DFT results

Ta3W4 (space group R3), neutral W vacancy (site 2 of 2), 35-atom cell
functional: optB88-vdW
density of states N(E) averaged over approximately EF ± 0.4 eV: 0.668 states/eV per atom

Fe2CoPd (space group P4/mmm, #123)
functional: r2SCAN
density of states N(E) averaged over approximately EF ± 0.4 eV: 0.544 states/eV per atom
DOS spin polarization near EF: -56.39 %
largest single-site spin moment (m_max): 3.179 μ_B

CuZnS4 (space group P21/c, #14)
functional: PBEsol
density of states N(E) averaged over approximately EF ± 0.4 eV: 0.340 states/eV per atom
Hill-averaged shear modulus GH: 44.80 GPa
E_Hill: 115.6 GPa
maximum zone-centre phonon frequency ω_max of the modelled cell: 487.0 cm^-1
VRH Poisson's ratio: 0.290
vL (polycrystal): 5.873 km s⁻¹

PtPd3Ge2Si2 (space group Pm, #6)
functional: PW91
density of states N(E) averaged over approximately EF ± 0.4 eV: 0.289 states/eV per atom

cubic ZrC
functional: WC
density of states N(E) averaged over approximately EF ± 0.4 eV: 0.159 states/eV per atom

PtPBr (space group P3m1, #156)
functional: optB88-vdW
density of states N(E) averaged over approximately EF ± 0.4 eV: 0.128 states/eV per atom

TiTa7Al2C6 (space group P3m1, #156), N-for-C substitution (site 2 of 6), doped with 16.7% nitrogen
functional: PBEsol
density of states N(E) averaged over approximately EF ± 0.4 eV: 0.332 states/eV per atom

CaMgHf2P4 (space group P4/mmm)
functional: LDA
remark: doubtful
density of states N(E) averaged over approximately EF ± 0.4 eV: 0.281 states/eV per atom

HfTa2Ge6 (space group C222, #21)
functional: PBEsol
density of states N(E) averaged over approximately EF ± 0.4 eV: 0.283 states/eV per atom

WGeSi (space group P4/nmm, #129)
functional: r2SCAN
density of states N(E) averaged over approximately EF ± 0.4 eV: 0.157 states/eV per atom

W3Mo5N8 (space group P3m1), O substituting for N (site 5 of 8), 12.5% O
functional: SCAN
density of states N(E) averaged over approximately EF ± 0.4 eV: 0.426 states/eV per atom

MnP-type PtSi, Al-for-Si substitution, 1/16 substitution
functional: PBE
density of states N(E) averaged over approximately EF ± 0.4 eV: 0.252 states/eV per atom

SnPtSe4 (space group P-3m1, #164)
functional: r2SCAN
density of states N(E) averaged over approximately EF ± 0.4 eV: 0.168 states/eV per atom

TaWS4, La-for-Ta substitution in a sheet, 1/6 substitution
functional: RPBE
density of states N(E) averaged over approximately EF ± 0.4 eV: 0.359 states/eV per atom

ordered Si0.5Ge0.25Sn0.25 (space group R3m, #160), Sb-for-Ge substitution, 25% Sb doping, -2.4% biaxial strain in the (0001) plane
functional: SCAN
density of states N(E) averaged over approximately EF ± 0.4 eV: 0.160 states/eV per atom

Ag3Sb (space group Pmm2)
functional: PBEsol
density of states N(E) averaged over approximately EF ± 0.4 eV: 0.263 states/eV per atom

NiCoSi4 (space group R-3m, #166)
functional: LDA
density of states N(E) averaged over approximately EF ± 0.4 eV: 0.210 states/eV per atom

MnGa4 (space group Im-3m, #229), neutral native Ga interstitial, 30 atoms per supercell
functional: LDA
density of states N(E) averaged over approximately EF ± 0.4 eV: 0.466 states/eV per atom
DOS spin polarization near EF: 4.80 %
total magnetic moment per cell: 0.846 μ_B
largest single-site spin moment (m_max): 1.410 μ_B

PdPtTe2 (space group R3m, #160)
functional: LDA
density of states N(E) averaged over approximately EF ± 0.4 eV: 0.492 states/eV per atom

WN (space group P63/mmc), Nb substituting for W (site 2 of 2), 1 in 16
functional: PBE
density of states N(E) averaged over approximately EF ± 0.4 eV: 0.335 states/eV per atom

PdTa2S3Se3, P-for-Se substitution (site 1 of 3) in a sheet, 1/9 substitution
functional: PBEsol
density of states N(E) averaged over approximately EF ± 0.4 eV: 0.197 states/eV per atom

hcp Ag, neutral native Ag interstitial, 36 atoms per supercell
functional: PBE
remark: doubtful
density of states N(E) averaged over approximately EF ± 0.4 eV: 0.248 states/eV per atom

ordered Ti0.4Zr0.6N (space group Immm, #71)
functional: PBEsol
density of states N(E) averaged over approximately EF ± 0.4 eV: 0.366 states/eV per atom

WTiSi2 (space group P-6m2), Hf substituting for W, 1 in 9
functional: r2SCAN
density of states N(E) averaged over approximately EF ± 0.4 eV: 0.479 states/eV per atom

GaAl3 (space group Cmmm)
functional: LDA
density of states N(E) averaged over approximately EF ± 0.4 eV: 0.394 states/eV per atom

Sn2Si3CGe4 (space group Imm2, #44), Bi-for-Ge substitution (site 1 of 4), doped with 12.5% bismuth
functional: PBE
density of states N(E) averaged over approximately EF ± 0.4 eV: 0.158 states/eV per atom

Co2Pd (space group Immm)
functional: AM05
density of states N(E) averaged over approximately EF ± 0.4 eV: 1.097 states/eV per atom
DOS spin polarization near EF: -68.25 %
largest single-site spin moment (m_max): 1.758 μ_B

SnPb2CGe2 (space group P3m1), neutral Ge-on-Sn antisite, 24-atom cell
functional: PBE
density of states N(E) averaged over approximately EF ± 0.4 eV: 0.244 states/eV per atom

ordered LiMg0.25Hg0.75 (space group Im-3m, #229)
functional: r2SCAN
density of states N(E) averaged over approximately EF ± 0.4 eV: 0.319 states/eV per atom
Hill-averaged shear modulus GH: 17.08 GPa
E_Hill: 44.10 GPa
enthalpy of mixing ΔH_mix from the Pm-3m end members LiHg and LiMg: -10.16 meV per atom
VRH Poisson's ratio: 0.291
vL (polycrystal): 2.764 km s⁻¹

Mn3Co3AsSbP (space group P-6, #174)
functional: PBE
density of states N(E) averaged over approximately EF ± 0.4 eV: 0.688 states/eV per atom
DOS spin polarization near EF: -38.28 %
largest single-site spin moment (m_max): 2.916 μ_B
enthalpy of mixing ΔH_mix from the P-62m end members Mn3Co3AsP2 and Mn3Co3AsSb2: -12.57 meV per atom

TaS2, Nb-for-Ta substitution in a sheet, doped with 25% niobium
functional: RPBE
density of states N(E) averaged over approximately EF ± 0.4 eV: 0.443 states/eV per atom

AgAu11In2Sn2 (space group I4/mmm)
functional: PBEsol
remark: doubtful
density of states N(E) averaged over approximately EF ± 0.4 eV: 0.317 states/eV per atom